We ran DFT (r2SCAN) on MoWOsTe4 [P-1] and found that its formation energy is -0.23 eV atom⁻¹.

We ran N12 on Ca2ZnCu11Ge4 [I4/mmm] (remark: doubtful: it includes the strain energy of another functional's geometry) and found that its formation energy is -0.19 eV atom⁻¹.